crystal & symmetry & functional & result \\
\hline
UCu$_2$K$_2$S$_4$ & C2/m, No. 12 & DFT (r2SCAN) & maximum integrated spin magnetization within an atomic sphere 1.94 μB \\
CoIr5 & P-62m & DFT (r2SCAN) & maximum integrated spin magnetization within an atomic sphere 2.07 μB \\
plutonium monotelluride & Fm$\bar{3}$m, No. 225 & r2SCAN+rVV10 & maximum integrated spin magnetization within an atomic sphere 5.29 μB \\
CoSr$_2$B$_{10}$ & Pbam, No. 55 & DFT (r2SCAN) & maximum integrated spin magnetization within an atomic sphere 0.95 μB; energy of the lowest competing magnetic order relative to the lowest altermagnetic order -39 meV per magnetic atom \\